Compound, Symmetry, System, Functional, Mean atomic volume [Å³ per atom]
zincblende AlP, F-43m, -1.5% biaxial strain in the (111) plane, r²SCAN, 20.1
tetragonal hafnium scandium titanium phosphide (Hf3ScTi4P4), I4mm, -, r²SCAN, 16.1
Cs3F2I, P-3m1, -, GGA-PBEsol, 33.8
tetragonal Mg4GeSe5, I4/m, -, GGA-PBEsol, 20.6